First-principles data

harmonic transition-state theory on rev-vdW-DF2 gives the reaction Zr(cyclo[CCHCHCHCH])* → Zr* + cyclo[CCHCHCHCH]* on Si-terminated ZrSi2(021) (axes c < a < b) (remark: this method missed its lab check on barriers) a base-10 logarithm of the forward reaction rate constant in s⁻¹ at 200 °C of -11.2, a base-10 logarithm of the forward reaction rate constant in s⁻¹ at 300 °C of -6.9, a base-10 logarithm of the forward reaction rate constant in s⁻¹ at 400 °C of -3.8 and a log₁₀(k_−1/s⁻¹), reverse step, per site with θ = 1 for each reacting adsorbate, T = 300 °C of 2.3. optB88-vdW//rev-vdW-DF2 gives the reaction Co(tmeda)Cl2* + Al(N(CH3)2)2* → Co(tmeda)Cl* + Al(N(CH3)2)2Cl* on Al/Co-terminated CoAl(110) (tmeda: tetramethylethylenediamine) (remark: this method puts whole depositions too far uphill) an energy of reaction with all species adsorbed separately of -1.10 eV. PBEsol ΔSCF on r2SCAN+rVV10 geometries gives a surface Ga atom (bonded to 3 O, and to F of the adsorbate; 1.8 Å below the adsorbate-free surface's top heavy atom) beside reacted XeF2 (split into Xe (on Zn) and 2 × F (on Ga)) on bare amorphous InGaZnO4 (coverage 0.86 per nm²) (remark: its lab check passed, but had no case like this; one small patch, and a learned potential made the glass; its calibration, in a metal, may not carry over; other products may be lower) a Ga 2p3/2 BE (vs. E_vac of the adsorbate-free surface, one-point calibration to experiment) of 1123.23 eV. scalar-relativistic r2SCAN predicts that the isolated neutral P–Ta diatomic system (energetically lowest electronic state obtained) has an energy of the highest occupied orbital at an internuclear distance of 0.6 Å of -5.32 eV, an energy of the highest occupied orbital at an internuclear distance of 0.7 Å of -5.58 eV, an energy of the highest occupied orbital at an internuclear distance of 0.8 Å of -4.78 eV, an energy of the highest occupied orbital at an internuclear distance of 0.9 Å of -3.60 eV, an energy of the highest occupied orbital at an internuclear distance of 1 Å of -3.84 eV and an energy of the highest occupied orbital at an internuclear distance of 1.1 Å of -3.87 eV. rev-vdW-DF2 predicts that HCl_ads → Cl_ads + H_ads on RuAl(100), Al-terminated (remark: this method missed its lab check; no saddle was found on the path) has an activation energy along the proposed path, from the adsorbed reactant of 0.15 eV and an Ea,app along the proposed path (gas-phase reactant as reference) of -0.14 eV. ωB97M-V//ωB97X-D3(BJ) gives the gas-phase dissociative electron attachment e⁻ + ReO(NMe2) → ReO⁻ + NMe2 (remark: not checked against measurements) a thermochemical threshold at 0 K of 2.27 eV. HSE06 gives interstitial molybdenum in InAl7N8 (indium aluminum nitride) in Cm, #8 (chemically ordered alloy, elemental reservoirs (Δμi = 0 for all species)) (remark: a lower state may be missing; a hybrid suits this metal reservoir poorly; not checked against measurements) a formation energy with the Fermi level at midgap of 6.65 eV, a defect charge state q (EF at midgap) of 2 e, a formation energy in the +4 charge state with the Fermi level at the valence band maximum of -0.30 eV, a formation energy in the +3 charge state with the Fermi level at the valence band maximum of 0.35 eV, a formation energy in the +2 charge state with the Fermi level at the valence band maximum of 2.10 eV and a formation energy in the +1 charge state with the Fermi level at the valence band maximum of 4.78 eV. rev-vdW-DF2 gives the adsorbed Ta(NH2)Br5 species on the N-terminated (10-11) facet of ε-phase TaN (remark: some starts fell apart, so it may be short-lived) a net adsorbate charge (Bader partitioning of the electron density) of -1.19 e, an adsorption-induced work function change at a coverage of one adsorbate per 1.12 nm² of 0.05 eV and a top harmonic vibrational frequency of the adsorbed species of 3456 1/cm. r2SCAN+rVV10 predicts that W adatom on free-standing monolayer 2H-WS2 (remark: the same atoms are lower as another defect; not checked against measurements) has a zero-charge defect formation energy, bcc tungsten metal reservoir of 6.64 eV, a neutral defect formation energy (W-rich) of 6.64 eV and a neutral defect formation energy (S-rich) of 9.19 eV. ωB97M-V//ωB97X-D3(BJ) predicts that the gas-phase dissociation MoO2Cl(NEt2)⁻ → MoO2(NEt2) + Cl⁻ (remark: not checked against measurements) has a D(0 K) of 2.48 eV. transition-state theory on optB88-vdW//r2SCAN+rVV10 predicts that the reaction Ru(chd)(CO)3 → C9H7O3Ru* + H* (by C-H scission; Ru(chd)(CO)3 = tricarbonyl(1,3-cyclohexadiene)ruthenium) on Cu2O(100) with 5.6 bridging OH/nm² (model of native copper oxide) (cell footprint 1.43 nm², gas pressure set to 10 Pa) (remark: r2SCAN+rVV10 missed its lab check on sticking probabilities; a lower path may exist; with estimated vibrations) has a base-10 logarithm of the unimolecular rate constant from the adsorbed state in s⁻¹ at 250 °C of -6.4. ωB97M-V//ωB97X-D3(BJ) gives dissociative electron ionisation of isolated Rh(CO)(N2) (products: Rh(N2), CO⁺, 2 e⁻) (remark: not checked against measurements) a thermochemical threshold at 0 K of 16.12 eV. ωB97M(2)//PBE0-D3(BJ) gives the gas-phase reaction IrCl(CO)2 → IrCl(CO) + CO (remark: not checked against measurements; spin-orbit coupling is treated only roughly) a bond dissociation enthalpy (BDE) at 298 K of 268.9 kJ/mol. r2SCAN-D4//ωB97X-D3(BJ) gives the gas-phase dissociative ionization e⁻ + 4-CF3C6H4NH2 → C6H6N (SMILES Nc1cc[c]cc1) + CF3⁺ + 2 e⁻ (parent molecule: 4-(trifluoromethyl)aniline) a thermochemical threshold at 0 K of 13.62 eV. HSE06-D3(BJ)//r2SCAN+rVV10 gives the reaction Al* + 3 F* + NH3(g) → AlF3(NH3)(g) at the added Al atom (originally bonded to 5 F) on α-AlF3 (01-12) surface with one additional AlF3 unit on it (A = 1.92 nm² per surface cell) (remark: not checked against measurements) an overall reaction energy per atom removed of 1.37 eV. r²SCAN gives H_i point defect near the interface of a-Al2O3 on a-SiO2 (depth of 0.3 Å in amorphous SiO2 from interface 2, 1 O neighbor(s) in charge state +1, 1 Al neighbor(s) in charge state -1) (remark: one site in one model; shallow levels aren't counted; its depth differs with its charge) a stable defect charge at EF − EV = 0, with EV that of a-Al2O3 of 1 e and a most stable charge state when EF lies at the CBM of a-Al2O3 of -1 e. r2SCAN-D4//PBE0-D3(BJ) predicts that the gas-phase reaction SeClI → SeCl + I (remark: spin-orbit coupling is treated only roughly) has a bond dissociation enthalpy (BDE) at 298 K of 158.7 kJ/mol. RPBE-D3//r2SCAN+rVV10 gives Ta(NMe2)5 adsorbed on fluorinated monoclinic ZrO2(-111), with 18.0 F per nm² (associative (non-dissociative) adsorption at 0.75 nm⁻²) (remark: not checked against measurements; the surface is metastable, as it has a lower form; a bond of the surface opens) an Ead (negative values indicate attraction to the surface) of -1.91 eV. r2SCAN with HSE06 band edges predicts that Sn on Al's site in Al7BN8 in Cm (an ordered alloy, on the 4b site with 4 N neighbours at a mean 1.90 Å) (remark: a charge may not be stable; this method missed its lab check on levels) has a zero-phonon energy for hole capture at a centre of charge 0 of 3.86 eV, a structural relaxation energy after a defect of charge 0 captures a hole of 1.28 eV, a mean energy of the phonons coupled to hole capture by a centre of charge 0 of 71 meV, a lower limit on the Huang–Rhys factor for hole capture by a center of charge 0 of 18.0, a classical barrier for nonradiative hole capture in charge state 0 of 1.31 eV and a PL band width W(300 K) for hole capture by the 0 state of 0.76 eV. r2SCAN+rVV10 predicts that F-substituted β-Si3N4(10-10) (3.0 N nm⁻² removed from the bare surface, 3 F added per N removed) (A = 1.32 nm² per surface cell) (remark: a rebuilt layer, which a real surface needn't reach; from a provisional projection) has a mean ICOHP in the starting surface of the silicon–nitrogen back bonds that remain intact, surface Si subsequently bonded to 1 added F of -8.02 eV and a back-bond strength as mean ICOHP after modification, intact Si–N bonds of surface Si bonded to 1 added F of -8.46 eV. PBEsol ΔSCF on HSE06 geometries gives an O atom (bonded to 1 Si at 1.65 Å and 2 Hf at 2.14 to 2.32 Å; 2.3 Å from the defect's centre; 1.2 Å into the amorphous HfO2 from the interface) at an O vacancy (charge +2; 2.7 Å into the amorphous HfO2 from the interface) in a stack of amorphous HfO2 on amorphous SiO2 (remark: atoms' shifts narrowly missed their lab check; one small model of the interface; includes a wider rearrangement of the stack) an O 1s core-level shift relative to the same atom in the defect-free structure of 1.08 eV, an initial-state contribution to the O 1s core-level shift relative to the same atom without the defect of 1.18 eV and a contribution of final-state screening to the oxygen 1s XPS shift compared with the same atom without the defect of -0.10 eV. rev-vdW-DF2 predicts that the reaction AlCpCl2* → AlCl2* + (Cp)* on Al/Ni-terminated NiAl(110) (remark: this method puts whole depositions too far uphill) has an energy of reaction with all species adsorbed separately of 0.00 eV. DD-r2SCAN predicts that oxygen-site fluorine in quartz-type germanium oxide (most stable configuration of each charge state) (remark: not checked against measurements) has a lowest of the three principal elastic dipole components, charge +1, Fermi level pinned to the VBM (positive = lattice dilation) of -2.1 eV, a middle of the three eigenvalues of the elastic dipole P, charge state q = +1, Fermi level pinned at the VBM, P > 0 for expansion of 0.0 eV and a most positive principal value of the elastic dipole tensor for charge state +1, Fermi level pinned at the VBM (positive for an expansive defect) of 1.6 eV. LAK on r2SCAN geometries gives a Ga atom (bonded to 5 O at 1.85 to 2.23 Å) in a-In–Ga–Zn–O with cation ratio In:Ga:Zn = 4:2:3 (melt-quench model no. 6, without defects) (remark: such values missed their lab check; a learned potential made the glass; the sign means little, as η is near 1) a quadrupole interaction constant C_Q of the ⁷¹Ga nucleus of 10.5 MHz.